Simulation summary

* α-cristobalite SiO2(101) with 4.9 single silanols per nm², reaction O-H* + CoCp(CO)2 → O-Co(CO)2* + CpH (first ligand exchange), 1.63 nm² cell: r2SCAN+rVV10 (remark: not checked against measurements) adsorption energy of the reactant before it reacts (negative values mean binding) -0.78 eV, energy of the separated products relative to the separated reactants 1.43 eV, E_rxn at the most stable site found (separated products vs. separated reactants) 0.96 eV, reaction energy from separated reactants to adsorbed products, before desorption 0.35 eV, energy cost of desorbing the gaseous product from the surface 1.07 eV
* HfO2(-111) (monoclinic, clean surface), surface Hf atom (bonded to 6 O and H; 0.9 Å below the adsorbate-free surface's top heavy atom; one of 2 alike) beside intact adsorbed trisilylamine, at a coverage of 0.76/nm²: r2SCAN+rVV10 (remark: at best metastable, as a reacted form is lower) shortest Hf–O bond length 2.03 Å, largest bonded Hf–O distance 2.27 Å, bond distance R(Hf–H) 2.12 Å
* zinc blende BP (space group F-43m), Pd-on-B substitution: HSE06 hybrid DFT zero-phonon line energy E_ZPL for capture of an electron by the defect with charge +1 1.23 eV, Franck–Condon relaxation energy on electron trapping by the +1 charge state 0.14 eV, mean phonon energy ħω for electron capture at q = +1 55 meV, Huang–Rhys factor (lower bound) for electron capture in the +1 charge state 2.5, classical ΔEb for nonradiative electron capture at charge +1 2.18 eV, peak photon energy emitted if electron capture by the +1 charge state is radiative 1.10 eV
* a Ga vacancy near the interface of SiO2 on GaN(1-100), 4.3 Å into the GaN from interface 2, at a site bonded to 4 N: HSE06 hybrid DFT (remark: one site in one model) net spin moment of the cell at charge 0 3 μB, shortest N-N distance across the vacancy in charge state 0 3.44 Å, Hirshfeld spin population of the most spin-polarized atom, N, charge state 0 0.74 μB